DFT results

Within HSE06+D3(BJ), C2H6Cd [P21/c] (pressurized to 4 GPa) is found to have a lowest optical-branch frequency at the BZ center (negative for an imaginary mode) of 39.20 cm^-1.
Within SevenNet-0 (machine-learned potential), nickel sesquioxide [Ia-3] is found to have a lowest optical-branch frequency at the BZ center (negative for an imaginary mode) of 100.0 cm^-1.
Within SevenNet-l3i5 (machine-learned potential), V5Cu [P4/mmm] is found to have a lowest optical-branch frequency at the BZ center (negative for an imaginary mode) of 93.28 cm^-1.
ZnHg2S3 [Cc] was studied in SevenNet-0 (machine-learned potential), where its lowest optical-branch frequency at the BZ center (negative for an imaginary mode) equals 29.72 cm^-1.
Within PET-OMAD-S (machine-learned potential), La2Pd3CuSi4 [P-4m2] is found to have a lowest optical-branch frequency at the BZ center (negative for an imaginary mode) of 70.28 cm^-1.
FeCo4Pd [P6/mmm] was studied in rVV10, where its lowest optical-branch frequency at the BZ center (negative for an imaginary mode) equals 71.09 cm^-1.
Pb4SbAsBr2 [I-4m2] was studied in PET-OMat-S (machine-learned potential), where its lowest optical-branch frequency at the BZ center (negative for an imaginary mode) equals -34.77 cm^-1.
Within DFT (PBEsol), TaMnAl2 [P4/mmm] is found to have a lowest optical-branch frequency at the BZ center (negative for an imaginary mode) of 135.8 cm^-1.
Within MACE-MPA-0 (machine-learned potential), KInAs [C2/m] is found to have a lowest optical-branch frequency at the BZ center (negative for an imaginary mode) of 66.46 cm^-1.
Within MACE-MPA-0 (machine-learned potential), PdZn2 [C2/m] is found to have a lowest optical-branch frequency at the BZ center (negative for an imaginary mode) of 72.47 cm^-1.
HfTi2PdNi3As4 [Pm] was studied in MACE-MPA-0 (machine-learned potential), where its lowest optical-branch frequency at the BZ center (negative for an imaginary mode) equals 82.70 cm^-1.
Within DFT (PBEsol), TlNa2AgO2 [I4/mmm] is found to have a lowest optical-branch frequency at the BZ center (negative for an imaginary mode) of -62.58 cm^-1.
In6Se5 [C2/m] was studied in r2SCAN meta-GGA, where its lowest optical-branch frequency at the BZ center (negative for an imaginary mode) equals -30.44 cm^-1.
ordered BaCuP0.5As0.5 [P-6m2] was studied in PET-MAD-S 1.6 (machine-learned potential), where its lowest optical-branch frequency at the BZ center (negative for an imaginary mode) equals 72.27 cm^-1.
Within r2SCAN meta-GGA, Ca2PtAu [Amm2] is found to have a lowest optical-branch frequency at the BZ center (negative for an imaginary mode) of 66.48 cm^-1.
Within rVV10, VWS3Se [P3m1] is found to have a lowest optical-branch frequency at the BZ center (negative for an imaginary mode) of 16.94 cm^-1.